Computed values

When a Zn atom (with a share of the trapped electrons; neighbours O at 1.95 and 1.96 Å; nearest metal Zn at 2.59 Å; 1.35 Å from the defect) at an O vacancy (charge 0; the missing O was bonded to 1 In and 3 Zn; nearest metals Zn at 1.4 Å, Zn at 1.8 Å, Zn at 1.9 Å, In at 2.3 Å and Zn at 3.0 Å) in non-crystalline In-Zn oxide of metal composition In:Zn = 1:1 is calculated with LAK on r2SCAN geometries (remark: such values missed their lab check; a learned potential made the glass), the ⁶⁷Zn NQCC (C_Q) is 42.2 MHz and the asymmetry parameter η of the electric field gradient tensor is 0.18. When a Zn atom (bonded to 4 O; 2.63 Å from the defect) at interstitial H (charge -1; as a hydroxyl; nearest metals Ga at 2.4 Å, Zn at 2.6 Å, In at 2.6 Å, Ga at 3.0 Å and Ga at 3.1 Å) in underdense amorphous InGaZnO₄ of density 4.75 g/cm³ is calculated with LAK on r2SCAN geometries (remark: such values missed their lab check; a learned potential made the glass; metals trap two of the electrons, and in HSE06 such forms are almost never as stable as charge +1; includes a lasting rearrangement of the glass), the ⁶⁷Zn NQCC (C_Q) is 52.7 MHz.